{"compound": "2H-WS2", "space_group": "P63/mmc", "system": "interstitial C", "method": "HSE06", "remark": "a lower state may be missing; this method missed its lab check", "highest stable charge [e]": 0.00, "lowest stable charge [e]": -2}
{"compound": "amorphous Ga2O3", "system": "O atom (of a hydroxyl; neighbours Ga at 1.86 Å (which has 5 O), Ga at 1.95 Å (5 O); H at 0.970 Å; 0.97 Å from the defect) at interstitial H (charge +1; as a hydroxyl; nearest metals Ga at 2.3 Å, Ga at 2.3 Å, Ga at 2.8 Å, Ga at 2.8 Å and Ga at 3.2 Å), 1 eV broadening, energy scale calibrated to ZnO's measured peak", "method": "r2SCAN with half a core hole", "remark": "such values missed their lab check; a learned potential made the glass", "onset of the O K-edge absorption (where the cross-section reaches 0.25 Mb) [eV]": 534.94, "centroid of the O K-edge absorption (over 528 to 548 eV) [eV]": 540.65, "peak energy of the O K-edge absorption (1st of 2 peaks) [eV]": 537.0, "peak energy of the O K-edge absorption (2nd of 2 peaks) [eV]": 539.1}
{"compound": "wurtzite AlN", "system": "interstitial Ta (Ta_{i}) diffusion, path: the lowest for long-range travel within one plane, charge +2", "method": "PBEsol", "remark": "not checked against measurements", "migration barrier [eV]": 1.55, "migration volume (positive if pressure raises the barrier) [Å³]": -0.4}
{"compound": "non-polar orthorhombic (Pbcn) HfO2 with Sc on 3.12% of the cation sites and Nb on 3.12% of the cation sites", "system": "stress-free, one quasi-random Hf30ScNbO64 cell", "method": "r2SCAN+rVV10", "volume per cation site [Å³]": 36.33}